Calculated properties

Within r2SCAN, the InPt$_2$Sr$_2$(100) surface (C2/c, monoclinic) (5.0 Å film) is found to have an average nearest-neighbor distance of 2.778 Å, a slab thickness between the outermost nuclei of 3.202 Å and a minimum atomic pair distance r$_{min}$ of 2.676 Å. Within r2SCAN, the AlMoTaTi(110) surface (P4mm, tetragonal) (11.5 Å film) is found to have an average nearest-neighbor distance of 2.699 Å, a slab thickness between the outermost nuclei of 9.683 Å and a minimum atomic pair distance r$_{min}$ of 2.627 Å.